First-principles data

Compound & Symmetry & System & Functional & Remark & Result \\
\hline
γ-B & - & substitutional chromium (Cr$_{\mathrm{B}}$) & r2SCAN, against HSE06's band edges & - & donor level below the CBM 1.14 eV; distance of the deepest charge transition level from the closer band edge 1.07 eV \\
Si$_{19}$Te$_8$ & R3c, #161 & vanadium at the tellurium position & r2SCAN, against HSE06's band edges & - & donor level below the CBM 0.35 eV; acceptor level position above E$_v$ 1.06 eV; distance of the deepest charge transition level from the closer band edge 0.64 eV \\
Ba$_2$Ta$_2$O$_7$ & Cmcm, #63 & tungsten at the tantalum position (W$_{\mathrm{Ta}}$) & r2SCAN, against HSE06's band edges & - & donor level below the CBM 0.80 eV; distance of the deepest charge transition level from the closer band edge 0.80 eV \\
2H-SiC & P6$_3$mc, #186 & rhodium at the silicon position (Rh$_{\mathrm{Si}}$) & r2SCAN, against HSE06's band edges & - & donor level below the CBM 1.46 eV; acceptor level position above E$_v$ 2.31 eV; distance of the deepest charge transition level from the closer band edge 1.46 eV \\
Ca$_4$GeN$_4$ & P2$_1$/c, #14 & cobalt at an interstitial site (Co$_{\mathrm{i}}$) & r2SCAN, against HSE06's band edges & - & donor level below the CBM 0.22 eV; distance of the deepest charge transition level from the closer band edge 0.78 eV \\
chalcopyrite BeSnP$_2$ & - & sulfur at an interstitial site (S$_{\mathrm{i}}$) & r2SCAN, against HSE06's band edges & - & donor level below the CBM 1.44 eV; distance of the deepest charge transition level from the closer band edge 0.20 eV \\
Y$_3$ScO$_6$ & Ia$\bar{3}$, #206 & chromium at the yttrium position (Cr$_{\mathrm{Y}}$) & r2SCAN, against HSE06's band edges & - & donor level below the CBM 3.11 eV; acceptor level position above E$_v$ 4.08 eV; distance of the deepest charge transition level from the closer band edge 2.25 eV; defect-related photoluminescence (PL) peak energy 1.77 eV; classical barrier for nonradiative carrier capture 0.58 eV \\
Sn$_5$W$_8$O$_{22}$ & P6$_3$/m, #176 & molybdenum at the tungsten position (Mo$_{\mathrm{W}}$) & r2SCAN, against HSE06's band edges & - & donor level below the CBM 2.19 eV; acceptor level position above E$_v$ 1.86 eV; distance of the deepest charge transition level from the closer band edge 0.49 eV; defect-related photoluminescence (PL) peak energy 1.38 eV; classical barrier for nonradiative carrier capture 0.97 eV \\
SrCa3O4 & Pm-3m & interstitial Cu & r2SCAN, against HSE06's band edges & - & donor level below the CBM 0.66 eV; distance of the deepest charge transition level from the closer band edge 1.08 eV \\
SrCa2O3 & P-3m1 & interstitial Na & a hydrogen-like model (on r2SCAN's band mass) & a hydrogen-like estimate & donor level below the CBM 0.03 eV; distance of the deepest charge transition level from the closer band edge 0.03 eV \\
Ba$_3$Mo$_2$O$_9$ & R$\bar{3}$c, #167 & sodium at an interstitial site (Na$_{\mathrm{i}}$) & r2SCAN, against HSE06's band edges & - & donor level below the CBM 0.92 eV; distance of the deepest charge transition level from the closer band edge 0.92 eV \\
zircon-type ScVO$_4$ & I4$_1$/amd, #141 & hafnium at the vanadium position (Hf$_{\mathrm{V}}$) & r2SCAN, against HSE06's band edges & - & donor level below the CBM 2.82 eV; acceptor level position above E$_v$ 1.34 eV; distance of the deepest charge transition level from the closer band edge 1.34 eV; defect-related photoluminescence (PL) peak energy 2.46 eV; classical barrier for nonradiative carrier capture 1.88 eV \\
Aurivillius-phase SrBi$_2$Ta$_2$O$_9$ & Cmc2$_1$, #36 & magnesium at the bismuth position (Mg$_{\mathrm{Bi}}$) & r2SCAN, against HSE06's band edges & - & donor level below the CBM 2.74 eV; acceptor level position above E$_v$ 1.01 eV; distance of the deepest charge transition level from the closer band edge 1.01 eV \\
open-framework Si (Si24) & Cmcm & Ta on Si's site & r2SCAN, against HSE06's band edges & - & donor level below the CBM 0.42 eV; acceptor level position above E$_v$ 0.61 eV; distance of the deepest charge transition level from the closer band edge 0.42 eV \\
HgCd$_2$Te$_3$ & Cc, #9 & zinc at an interstitial site (Zn$_{\mathrm{i}}$) & a hydrogen-like model (on r2SCAN+rVV10's band mass) & a hydrogen-like estimate & donor level below the CBM 0.01 eV; distance of the deepest charge transition level from the closer band edge 0.02 eV \\
B-type Dy$_2$O$_3$ & - & cobalt at an interstitial site (Co$_{\mathrm{i}}$) & r2SCAN, against HSE06's band edges & 4f levels left out & donor level below the CBM 1.33 eV; acceptor level position above E$_v$ 5.32 eV; distance of the deepest charge transition level from the closer band edge 2.59 eV \\
GaAl3N4 & Pm & Cu on Al's site & r2SCAN, against HSE06's band edges & - & donor level below the CBM 4.00 eV; acceptor level position above E$_v$ 1.90 eV; distance of the deepest charge transition level from the closer band edge 1.90 eV; defect-related photoluminescence (PL) peak energy 2.53 eV; classical barrier for nonradiative carrier capture 3.19 eV \\
α-SrAl$_2$O$_4$ & - & magnesium at an interstitial site (Mg$_{\mathrm{i}}$) & r2SCAN, against HSE06's band edges & - & donor level below the CBM 0.59 eV; distance of the deepest charge transition level from the closer band edge 0.59 eV \\
Ta9VO25 & I-4 & Sn on V's site & r2SCAN, against HSE06's band edges & - & donor level below the CBM 2.97 eV; acceptor level position above E$_v$ 1.08 eV; distance of the deepest charge transition level from the closer band edge 1.08 eV \\
FeGeSi$_{30}$ & P1, #1 & sulfur at an interstitial site (S$_{\mathrm{i}}$) & r2SCAN, against HSE06's band edges & - & donor level below the CBM 0.78 eV; acceptor level position above E$_v$ 0.71 eV; distance of the deepest charge transition level from the closer band edge 0.52 eV \\
GaAlAsP & R3m & Ti on Al's site & r2SCAN, against HSE06's band edges & - & donor level below the CBM 1.08 eV; acceptor level position above E$_v$ 1.70 eV; distance of the deepest charge transition level from the closer band edge 1.01 eV \\
polar orthorhombic HfO$_2$ & Pca2$_1$, #29 & palladium at an interstitial site (Pd$_{\mathrm{i}}$) & r2SCAN, against HSE06's band edges & - & donor level below the CBM 3.30 eV; acceptor level position above E$_v$ 4.74 eV; distance of the deepest charge transition level from the closer band edge 2.78 eV \\
Bi$_4$GeSe$_7$ & P$\bar{3}$m1, #164 & arsenic at an interstitial site (As$_{\mathrm{i}}$) & r2SCAN+rVV10, against HSE06's band edges & - & donor level below the CBM 0.07 eV; acceptor level position above E$_v$ 0.78 eV; distance of the deepest charge transition level from the closer band edge 0.07 eV \\
Ag2In2Te3Se & C2 & interstitial P & r2SCAN+rVV10, against HSE06's band edges & - & donor level below the CBM 0.85 eV; acceptor level position above E$_v$ 0.81 eV; distance of the deepest charge transition level from the closer band edge 0.14 eV \\
La$_2$O$_2$(O$_2$) & C2/m, #12 & zinc at an interstitial site (Zn$_{\mathrm{i}}$) & r2SCAN, against HSE06's band edges & - & donor level below the CBM 3.90 eV; acceptor level position above E$_v$ 1.82 eV; distance of the deepest charge transition level from the closer band edge 1.82 eV \\
Al$_4$TiO$_8$ & C2/m, #12 & manganese at the aluminum position (Mn$_{\mathrm{Al}}$) & r2SCAN, against HSE06's band edges & - & donor level below the CBM 1.31 eV; acceptor level position above E$_v$ 3.43 eV; distance of the deepest charge transition level from the closer band edge 1.31 eV \\
Sb$_8$Se$_3$S$_9$ & P$\bar{1}$, #2 & silver at an interstitial site (Ag$_{\mathrm{i}}$) & r2SCAN+rVV10, against HSE06's band edges & - & donor level below the CBM 0.43 eV; acceptor level position above E$_v$ 1.25 eV; distance of the deepest charge transition level from the closer band edge 0.43 eV \\
Cd2Sn2SbAs3 & C2 & interstitial Cu & a hydrogen-like model (on r2SCAN+rVV10's band mass) & a hydrogen-like estimate & donor level below the CBM 0.00 eV; distance of the deepest charge transition level from the closer band edge 0.00 eV \\
orthorhombic ZnGeN$_2$ & - & carbon at an interstitial site (C$_{\mathrm{i}}$) & r2SCAN, against HSE06's band edges & - & donor level below the CBM 1.36 eV; distance of the deepest charge transition level from the closer band edge 1.36 eV \\
InS & Pnnm, #58 & silicon at the sulfur position (Si$_{\mathrm{S}}$) & r2SCAN, against HSE06's band edges & - & donor level below the CBM 1.28 eV \\
MoN2 & P-6m2 & N vacancy & r2SCAN, against HSE06's band edges & - & donor level below the CBM 1.18 eV; acceptor level position above E$_v$ 0.40 eV; distance of the deepest charge transition level from the closer band edge 0.40 eV \\
beta-Y$_2$Si$_2$O$_7$ & - & calcium at an interstitial site (Ca$_{\mathrm{i}}$) & r2SCAN, against HSE06's band edges & - & donor level below the CBM 0.46 eV; distance of the deepest charge transition level from the closer band edge 1.76 eV \\